Formula	Case	Theory	Longest O-H bond length within the adsorbate [Å]	O-O bond length within the adsorbate [Å]
H₂O₂/Ir(111) with 1.9 EtCp nm⁻² preadsorbed	1.61 nm² cell	rev-vdW-DF2	1.01	1.48